GGA-PBEsol run on Sr2TiPbO6 (I4/m) finished: volume = 13 Å³ per atom
PET-OMAD-S (machine-learned potential) run on ordered Mg₀.₄Zn₀.₆O (Imm2), (001) in-plane biaxial strain of -1.5% finished: volume = 12 Å³ per atom